orthorhombic antimony(III) selenide (Pnma, no. 62), beryllium substituting for antimony, Wyckoff 4c, CN = 6 (Se), d_avg = 2.95 Å, growth conditions minimizing the formation energy, with μ_Be − μ_Be(element) = -1.88 eV and μ_Sb − μ_Sb(element) = -0.71 eV / r2SCAN+rVV10 with HSE06 band edges (remark: not checked against measurements) / formation energy at the VBM for charge state +1 0.69 eV / formation energy at the VBM for charge state -1 1.64 eV / E_form (EF at midgap) 0.93 eV